Computed values

| formula | system | method | remark | shortest bond from adsorbate P to surface Ru [Å] |
|---|---|---|---|---|
| PH3 adsorbed on bare RuO2(110) | coverage 0.85 per nm², intact | rev-vdW-DF2 | at best metastable, as a reacted form is lower in r2SCAN+rVV10 | 2.36 |